Calculated properties

Calculations on an O atom (bonded to 1 Ga and 3 Zn; 3.54 Å from the defect) at interstitial H (charge -1; as a hydroxyl; nearest metals Zn at 2.5 Å, Zn at 2.5 Å, Zn at 3.2 Å, Ga at 3.6 Å and In at 3.6 Å) in InGaZnO4 in a low-density amorphous state at 4.75 g/cm³ with HSE06 on r2SCAN geometries (remark: such values missed their lab check; a learned potential made the glass; metals trap two of the electrons, and in HSE06 such forms are almost never as stable as charge +1; the sign means little, as η is near 1) yield a ¹⁷O quadrupolar coupling constant C_Q of -2.57 MHz.